First-principles data

| compound | space group | system | theory | ΔE relative to the P3 configuration [meV per atom] |
|---|---|---|---|---|
| GeSi3O8 | P321 | P321 order with 50% unlike pairs | GGA-PBE | 0.049 |